First-principles data

DFT (r2SCAN) predicts that the Cu(i) defect in lead zirconate titanate 50/50 in R3m, #160 has a net atomic charge of Cu from Bader analysis, defect charge state +3 of 1.18 e, a net atomic charge of Cu from Bader analysis, defect charge state +2 of 1.02 e, a net atomic charge of Cu from Bader analysis, defect charge state +1 of 0.63 e and a net atomic charge of Cu from Bader analysis, defect charge state -1 of 0.22 e.
DFT (r2SCAN) gives the Cu(i) defect in germanium-I a net atomic charge of Cu from Bader analysis, defect charge state +1 of 0.15 e.
r²SCAN+rVV10 predicts that a top Cu atom (originally bonded to 1 O) carrying 1 tfac (the surface has 1 H on its O atoms; tfac = trifluoroacetylacetonate) on clean Cu2O(111) surface (A = 1.24 nm² per surface cell) has a Bader net atomic charge (NAC) of Cu of 0.69 e, a total net charge on the ligands (Bader) of -0.79 e, an outward relaxation of the Cu atom of 0.54 Å, a shortest bond length between the Cu atom and the surface of 1.90 Å and a no. of Cu-surface bonds left of 1.
r²SCAN+rVV10 gives a top Cu atom (originally bonded to 4 Cl) carrying 2 CH3CN on (001)-oriented CuCl2 surface (A = 1.67 nm² per surface cell) (remark: a lower magnetic state may exist; a state may be metastable) a Bader net atomic charge (NAC) of Cu of 1.12 e, a total net charge on the ligands (Bader) of 0.18 e, an outward relaxation of the Cu atom of 2.43 Å, a shortest bond length between the Cu atom and the surface of 2.30 Å and a no. of Cu-surface bonds left of 3.